Simulation summary

When an O atom (neighbours Ga at 1.80 Å (which has 4 O), Ga at 1.86 Å (5 O)) in amorphous In-Ga-Zn oxide (In:Ga:Zn = 2:3:1) (defect-free, quenched sample 4, 1 eV broadening, energy scale calibrated to ZnO's measured peak) is calculated with r2SCAN with half a core hole (remark: not checked against measurements; a learned potential made the glass), the O K-edge absorption cross section at the 1st of 3 peaks is 0.91 Mb, the O K-edge XANES peak height (absolute cross section, 2nd of 3 peaks) is 0.97 Mb and the photoabsorption cross-section σ at the 3rd of 3 O K-edge peaks is 0.90 Mb.
When a shorted Hf0.5Zr0.5O2 FeCAP (Pca21 phase, (001) orientation) with RuAl(110) on both sides (8 cation planes thick, ordered alloy, CsCl-type RuAl strained to fit the film, abrupt single-domain model, polarization counted from cubic fluorite, with 1/2 O removed for each outermost cation at its top interface, polarized toward the top interface) is calculated with spin-polarized r2SCAN+rVV10 on geometries relaxed without spin (remark: the same calculation in HSE06 missed its lab check), the n-type SBH (polarization away from the interface) is 1.66 eV, the n-type Schottky barrier with polarisation pointing towards the interface is 1.64 eV, the hole SBH at the interface on the tail side of the polarization vector is 2.96 eV and the hole Schottky barrier height with polarization pointing toward the interface is 2.98 eV.
When P on Si's site next to interstitial H in α-quartz SiO2 [P3221] (net spin 1 μB at charge -1 and 0 μB at charge -2, in a metastable form at charge -1) is calculated with DD-r2SCAN (remark: one charge is never the lowest (negative U); the pair isn't bound at some charges), the mass-weighted lattice relaxation ΔQ between the -1 and -2 charge states is 3.91 amu^½ Å and the ΔR_max between charge states -1 and -2 is 0.36 Å.
When Ag on Ge's site in rutile GeO2 [P42/mnm] (charge 0, spin 1/2, about D2h symmetry, nucleus: Ag with 6 O at 1.96 to 2.05 Å, part of the defect and with the most spin) is calculated with PBEsol on HSE06 geometries (remark: transition-metal guests' couplings missed their lab check; the orbital term is left out, and may be large), the anisotropic ¹⁰⁷Ag hyperfine constant b (A∥ = a + 2b) is -26.6 MHz.